Simulation summary

TiCoB2 [P21/c]
functional: r2SCAN
volume per atom: 9 Å³ per atom